Simulation summary

1. unsupported 6-cation-layer (010) slab cleaved from ferroelectric o-Hf0.5Zr0.5O2 (Pca21), polar axis c, Hf and Zr in alternate planes, with 1 × (3 O replaced by 2 N) on each face per 27 Å² cell: r2SCAN on r2SCAN+rVV10 geometries (remark: not checked against measurements) surface formation energy (mean of both faces, relative to the crystal and free NH3 and H2O at 0 K) 4.99 J/m2, energy above the monoclinic bulk (space group P21/c), with NH3 and H2O referenced to the free molecules at 0 K 1434.2 meV per cation, E(parent bulk) − E(monoclinic P21/c bulk) 54.6 meV per cation, total energy change from the clean film per replacement of 3 O by 2 N, with NH3 uptake and H2O release (exothermic if negative) 5.026 eV, absolute electrostatic potential energy difference between the vacuum regions on either side of the slab 1.39 eV
2. a free-standing (001) film of 3 cation layers cut from tetragonal (P42/nmc) ZrO2, indexed on a 3.6 × 3.6 × 5.2 Å cell, bare: LDA on r2SCAN+rVV10 geometries (remark: not checked against measurements) surface formation energy (mean of both faces) 1.61 J/m2, E − E(bulk monoclinic P21/c) 919.5 meV per cation, E(parent bulk) − E(monoclinic P21/c bulk) 54.7 meV per cation, absolute electrostatic potential energy difference between the vacuum regions on either side of the slab 0.01 eV
3. antipolar o-HfO2 (211) film (Pbca, freestanding, 5 cation layers thick), indexed on a 10.0 × 5.2 × 5.0 Å cell, at -1.5% biaxial strain, bare: r2SCAN on r2SCAN+rVV10 geometries (remark: not checked against measurements) surface formation energy (mean of both faces, relative to the equally strained crystal) 1.29 J/m2, relative energy (unstrained monoclinic P21/c bulk taken as zero) 421.4 meV per cation, ΔE_bulk of the parent crystal at the same strain vs. the strain-free m-phase (P21/c) 72.1 meV per cation, absolute electrostatic potential energy difference between the vacuum regions on either side of the slab 0.00 eV